TASK predicts that a vacant O site with 2 N occupying 2 adjacent O sites, near the amorphous SiO<sub>2</sub>/amorphous InGaZnO<sub>4</sub> interface (1.3 Å into the a-InGaZnO<sub>4</sub> from interface 1) (remark: one site in one model; the glass itself may hold the carrier; the defect moves or rebonds away from this site; includes a wider rearrangement of the stack; an unsure charge correction; the same calculation in HSE06 missed its lab check) has a (+3/+2) charge transition level above the a-InGaZnO<sub>4</sub> VBM of 0.80 eV. HISS predicts that O-site N near the a-Al<sub>2</sub>O<sub>3</sub>/a-InGaZnO<sub>4</sub> interface (0.2 Å into the a-InGaZnO<sub>4</sub> from interface 1) (remark: one site in one model; a metastable level in HSE06; the glass itself may hold the carrier; includes a wider rearrangement of the stack; the same calculation in HSE06 missed its lab check) has a (+2/+1) charge transition level above the a-InGaZnO<sub>4</sub> VBM of 3.40 eV.